a single Ni adatom at an A step (with a square microfacet) of Os(0001)
functional: RPBE
remark: the same calculation in r2SCAN+rVV10 missed its lab check on metal adatoms
adatom adsorption energy at the lower step edge, referenced to the isolated atom (negative if bound): -4.756 eV

isolated Mo adatom at a close-packed step edge of V(110)
functional: r²SCAN+rVV10
remark: this method missed its lab check on metal adatoms; the adatom is metastable, as it's lower once it enters or rearranges the surface
adatom adsorption energy at the lower step edge, referenced to the isolated atom (negative if bound): -5.341 eV

isolated Nb adatom at a close-packed step edge of Au(100)
functional: RPBE
remark: the same calculation in r2SCAN+rVV10 missed its lab check on metal adatoms; the adatom is metastable, as it's lower once it enters or rearranges the surface
adatom adsorption energy at the lower step edge, referenced to the isolated atom (negative if bound): -4.253 eV

one Bi adatom at the A step of Zn(0001), the step with a square microfacet
functional: DFT (PBEsol)
remark: the same calculation in r2SCAN+rVV10 missed its lab check on metal adatoms
adatom adsorption energy at the lower step edge, referenced to the isolated atom (negative if bound): -3.372 eV

single Pt adatom at a triangular-microfacet step edge (B step) on the (0001) face of Hf
functional: RPBE
remark: the same calculation in r2SCAN+rVV10 missed its lab check on metal adatoms; the program warned about an electronic state
adatom adsorption energy at the lower step edge, referenced to the isolated atom (negative if bound): -7.111 eV

one Ni adatom at the A step of Al(111), the step with a square microfacet
functional: DFT (PBEsol)
remark: the same calculation in r2SCAN+rVV10 missed its lab check on metal adatoms; the adatom is metastable, as it's lower once it enters or rearranges the surface
adatom adsorption energy at the lower step edge, referenced to the isolated atom (negative if bound): -5.899 eV

isolated Pt adatom at a close-packed step of the Pt(100) surface
functional: RPBE
remark: the same calculation in r2SCAN+rVV10 missed its lab check on metal adatoms
adatom adsorption energy at the lower step edge, referenced to the isolated atom (negative if bound): -4.551 eV

single Sn adatom at a triangular-microfacet step edge (B step) on the (0001) face of Ti
functional: RPBE
remark: the same calculation in r2SCAN+rVV10 missed its lab check on metal adatoms; the adatom is metastable, as it's lower once it enters or rearranges the surface
adatom adsorption energy at the lower step edge, referenced to the isolated atom (negative if bound): -4.265 eV

isolated Mg adatom at a close-packed step edge of Ir(100)
functional: r²SCAN+rVV10
remark: this method missed its lab check on metal adatoms
adatom adsorption energy at the lower step edge, referenced to the isolated atom (negative if bound): -4.208 eV

one Sb adatom at the A step of Ag(111), the step with a square microfacet
functional: DFT (PBEsol)
remark: not checked against measurements
adatom adsorption energy at the lower step edge, referenced to the isolated atom (negative if bound): -3.915 eV

isolated Mn adatom at a close-packed step edge of Rh(100)
functional: DFT (PBEsol)
remark: the same calculation in r2SCAN+rVV10 missed its lab check on metal adatoms
adatom adsorption energy at the lower step edge, referenced to the isolated atom (negative if bound): -4.966 eV

a single Zn adatom at a close-packed step of fcc Co(100)
functional: RPBE
remark: the same calculation in r2SCAN+rVV10 missed its lab check on metal adatoms
adatom adsorption energy at the lower step edge, referenced to the isolated atom (negative if bound): -1.397 eV